r2SCAN+rVV10 predicts that V$_{\mathrm{In}}^{0}$ in In$_3$AlSb$_4$ [P-43m, #215] (In-rich regime) has a formation energy before geometry optimization of 3.29 eV. r2SCAN+rVV10 predicts that V$_{\mathrm{Se}}^{0}$ in Bi$_2$Se$_2$S [R-3m, #166] (Se-rich regime) has a formation energy before geometry optimization of 2.08 eV and a total magnetic moment change ΔM of 0.0 μ_B. r²SCAN gives V$_{\mathrm{Mn}}^{0}$ in Mn$_3$As [Cmcm, #63] (Mn-rich growth conditions, 4c site at fractional coordinates (0, 0.81, 0.25)) a formation energy before geometry optimization of 0.69 eV and a total magnetic moment change ΔM of 6.8 μ_B. r²SCAN predicts that a neutral Pd vacancy in Hf6Pd7Al16 [Fm-3m] (site 4a at 0 0 0, Pd-rich) has a formation energy before geometry optimization of 2.88 eV and a total magnetic moment change ΔM of 0.0 μ_B. r²SCAN predicts that V$_{\mathrm{Cu}}^{0}$ in orthorhombic Cu$_2$GeSe$_3$ [Imm2, #44] (Cu-rich regime) has a formation energy before geometry optimization of 0.44 eV and a total magnetic moment change ΔM of 0.0 μ_B. r²SCAN predicts that a neutral O vacancy in MgSeO3 [Pnma] (site 4c at 0.07 0.25 0.82, O-rich) has a formation energy before geometry optimization of 3.70 eV and a total magnetic moment change ΔM of 0.0 μ_B. r²SCAN gives a neutral Ga vacancy in Zr3Ti2Ga3 [P63/mcm] (Ga-rich) a formation energy before geometry optimization of 3.36 eV and a total magnetic moment change ΔM of 0.8 μ_B. r²SCAN gives V$_{\mathrm{Ba}}^{0}$ in Ba$_3$MgNb$_2$O$_9$ [P-3m1, #164] (under Ba-rich growth conditions, lattice site 2d (1/3, 2/3, 0.33)) a formation energy before geometry optimization of 10.56 eV and a total magnetic moment change ΔM of 1.9 μ_B. r²SCAN predicts that V$_{\mathrm{S}}^{0}$ in Sr$_2$Cu$_2$ZnO$_2$S$_2$ [I4/mmm, #139] (S-rich regime) has a formation energy before geometry optimization of 3.73 eV and a total magnetic moment change ΔM of 0.0 μ_B. r²SCAN predicts that a neutral Sc vacancy in Sc3C4 [P4/mnc] (site 16i at 0.1 0.71 0.14, Sc-rich) has a formation energy before geometry optimization of 6.14 eV and a total magnetic moment change ΔM of 0.0 μ_B. r²SCAN gives V$_{\mathrm{Zr}}^{0}$ in Zr$_2$Co$_{21}$B$_6$ [Fm-3m, #225] (Zr-rich regime) a formation energy before geometry optimization of 4.18 eV and a total magnetic moment change ΔM of 2.7 μ_B. r2SCAN+rVV10 predicts that V$_{\mathrm{H}}^{0}$ in C$_{14}$H$_{13}$N$_5$OZn [P-1, #2] (Wyckoff 2i, x = 0.19, y = 0.44, z = 0.0, hydrogen-rich growth) has a formation energy before geometry optimization of 2.02 eV and a total magnetic moment change ΔM of 1 μ_B.